Computed values

Q: What does rev-vdW-DF2 give for As replacing C (site 1 of 3) in monoclinic C5NTi6 [C2/m] (1 in every 15 substituted)?
A: The electronic density of states near the Fermi level (within about 0.4 eV) is 0.231 states/eV per atom.

Q: What does r²SCAN give for Zr replacing Hf (site 2 of 4) in rhombohedral Hf4N3 [R3m] (25% Zr doping) (remark: doubtful)?
A: The electronic density of states near the Fermi level (within about 0.4 eV) is 0.424 states/eV per atom.

Task: estimate the GFN1-xTB (tight binding) result for As substituting for S (site 4 of 4) in NbMoS4 [P-3m1] (12.5% As).
Answer: electronic density of states near the Fermi level (within about 0.4 eV) 0.703 states/eV per atom

Task: estimate the AM05 result for hexagonal Au5Sr [P6/mmm].
Answer: electronic density of states near the Fermi level (within about 0.4 eV) 0.364 states/eV per atom

Q: What does vdW-DF-C09 give for a neutral Mo-on-Ta antisite defect in trigonal MoS3SeTa [P3m1] (simulation box of 24 atoms)?
A: The electronic density of states near the Fermi level (within about 0.4 eV) is 0.298 states/eV per atom.

Q: What does r²SCAN give for Ta replacing Mo in tetragonal MoO6Re [P4mm] (1 in every 4 substituted)?
A: The electronic density of states near the Fermi level (within about 0.4 eV) is 0.154 states/eV per atom.

Task: estimate the GGA-PBE result for orthorhombic Al3Mg [Cmmm] (remark: doubtful).
Answer: electronic density of states near the Fermi level (within about 0.4 eV) 0.342 states/eV per atom

Q: What does PW91 give for a neutral Ni-on-Si antisite defect (next to 1 Co and 3 Ni) in trigonal Co2NiSi6 [P-3m1] (simulation box of 36 atoms)?
A: The electronic density of states near the Fermi level (within about 0.4 eV) is 0.359 states/eV per atom.

Q: What does GGA-PBEsol give for cubic Al5Au4Ga3 [P-43m]?
A: The electronic density of states near the Fermi level (within about 0.4 eV) is 0.295 states/eV per atom and the energy relative to the composition-weighted average of AuAl2 and AuGa2 in their Fm-3m forms is 2.068 meV per atom.

Q: What does WC give for tetragonal Au2Mg [I4/mmm]?
A: The electronic density of states near the Fermi level (within about 0.4 eV) is 0.307 states/eV per atom.

Task: estimate the r²SCAN result for Ti replacing Hf in trigonal HfN2Zr [P-3m1] (1 in every 8 substituted).
Answer: electronic density of states near the Fermi level (within about 0.4 eV) 0.261 states/eV per atom

Task: estimate the LAK result for tetragonal Si5Sn3 [I-42m].
Answer: electronic density of states near the Fermi level (within about 0.4 eV) 0.381 states/eV per atom

Task: estimate the GGA-PBEsol result for P replacing S in a sheet of S2Ta (1 in every 24 substituted).
Answer: electronic density of states near the Fermi level (within about 0.4 eV) 0.434 states/eV per atom

Task: estimate the r2SCAN+D3(BJ)-ATM result for trigonal MoN2W [P3m1].
Answer: electronic density of states near the Fermi level (within about 0.4 eV) 0.357 states/eV per atom

Q: What does GGA-PBE give for Ag3Pt [Pm-3m]?
A: The electronic density of states near the Fermi level (within about 0.4 eV) is 0.319 states/eV per atom, the Drude ħω_p (rms average over x, y and z) is 6.830 eV, the (ρλ)_avg over directions is 10.42 10⁻¹⁶ Ω m² and the mixing energy relative to Pt and Ag in the Fm-3m structure is 8.580 meV per atom.

Task: estimate the r2SCAN+rVV10 result for a neutral Cu-on-Bi antisite defect in hexagonal BiCu [P63/mmc] (simulation box of 32 atoms).
Answer: electronic density of states near the Fermi level (within about 0.4 eV) 0.368 states/eV per atom

Task: estimate the GGA-PBEsol result for Zr6GaTe2 [P-62m] (remark: doubtful).
Answer: electronic density of states near the Fermi level (within about 0.4 eV) 0.696 states/eV per atom

Q: What does DFT-LDA give for Mo replacing Ti in monoclinic Si4TaTi [C2] (1 in every 5 substituted)?
A: The electronic density of states near the Fermi level (within about 0.4 eV) is 0.421 states/eV per atom.

Task: estimate the DFT-LDA result for a neutral P-on-As antisite defect in trigonal AlAsIn2P2 [P-3m1] (simulation box of 24 atoms).
Answer: electronic density of states near the Fermi level (within about 0.4 eV) 0.408 states/eV per atom

Task: estimate the GGA-PBEsol result for orthorhombic AlNi [Cmmm] (-2% biaxial strain in the (110) plane).
Answer: electronic density of states near the Fermi level (within about 0.4 eV) 0.421 states/eV per atom

Task: estimate the PBE+rVV10L result for Ge replacing Si (next to 6 Co and 3 Ti) in hexagonal CoSiTi [P-62m] (16.7% Ge doping).
Answer: electronic density of states near the Fermi level (within about 0.4 eV) 0.741 states/eV per atom

Task: estimate the GFN1-xTB (tight binding) result for N replacing S (next to 3 W) in hexagonal NbS4W [P-6m2] (1 in every 16 substituted).
Answer: electronic density of states near the Fermi level (within about 0.4 eV) 0.572 states/eV per atom

Q: What does GGA-PBE give for a neutral P self-interstitial in rhombohedral Ga2NP [R3m] (simulation box of 28 atoms) (remark: doubtful)?
A: The electronic density of states near the Fermi level (within about 0.4 eV) is 0.137 states/eV per atom.

Q: What does GGA-PBE give for Al replacing Si in orthorhombic Co2Si (1 in every 8 substituted)?
A: The electronic density of states near the Fermi level (within about 0.4 eV) is 0.997 states/eV per atom, the spin polarisation near the Fermi level is -11.58 %, the total magnetic moment per cell is 5.778 μ_B and the maximum local spin moment is 0.577 μ_B.

Task: estimate the GGA-PBEsol result for tetragonal CuPtS2 [P4/mmm] (remark: doubtful).
Answer: electronic density of states near the Fermi level (within about 0.4 eV) 0.528 states/eV per atom

Q: What does r²SCAN give for Bi replacing Si in tetragonal Rh2Si2Th [I4/mmm] (1 in every 10 substituted)?
A: The electronic density of states near the Fermi level (within about 0.4 eV) is 0.543 states/eV per atom.

Task: estimate the GGA-PBE result for a neutral vacant O site (next to 1 Ta and 1 Ti) in trigonal Ba3O9TaTi2 [P-3m1] (simulation box of 30 atoms).
Answer: electronic density of states near the Fermi level (within about 0.4 eV) 0.314 states/eV per atom

Q: What does GGA-PBE give for a neutral O interstitial in Ge2InSbTe5 [P3m1] (36-atom cell)?
A: The electronic density of states near the Fermi level (within about 0.4 eV) is 0.339 states/eV per atom.

Q: What does r²SCAN give for Zn replacing Fe in trigonal CoFeNi [P3m1] (1 in every 9 substituted)?
A: The electronic density of states near the Fermi level (within about 0.4 eV) is 0.911 states/eV per atom, the spin polarisation near the Fermi level is -69.59 %, the total magnetic moment per cell is 45.14 μ_B and the maximum local spin moment is 2.898 μ_B.

Task: estimate the GGA-PBEsol result for a neutral vacant Tl site in tetragonal Cr2Tl [I4/mmm] (simulation box of 27 atoms).
Answer: electronic density of states near the Fermi level (within about 0.4 eV) 0.953 states/eV per atom

Task: estimate the DFT-LDA result for Sn replacing Ge in A15 GeMo3 [Pm-3n] (1 in every 8 substituted).
Answer: electronic density of states near the Fermi level (within about 0.4 eV) 0.522 states/eV per atom

Task: estimate the GGA-PBE result for a neutral Pt vacancy in cubic Pt [Fm-3m] (simulation box of 27 atoms).
Answer: electronic density of states near the Fermi level (within about 0.4 eV) 1.499 states/eV per atom